| Compound | Case | Theory | Remark | Initial-state In 1s binding-energy shift (relative to its element's mean in the defect-free film) [eV] | Initial-state In 1s binding-energy shift (relative to the same atom without the defect) [eV] |
|---|---|---|---|---|---|
| non-crystalline In-Ga oxide of metal composition In:Ga = 2:1 | In atom (bonded to 5 O; to 6 O without the defect; 2.43 Å from the defect) at an O vacancy (charge +2; the missing O was bonded to 1 In and 2 Ga; nearest metals Ga at 2.3 Å, Ga at 2.4 Å, In at 2.4 Å, Ga at 3.1 Å and Ga at 3.1 Å) | DFT-r2SCAN | not checked against measurements; a learned potential made the glass; the structure isn't a minimum in HSE06; includes a lasting rearrangement of the glass; without the cell's charged background, about 0.2 eV higher per unit of positive charge; with the core hole its sign may differ | 0.38 | -0.03 |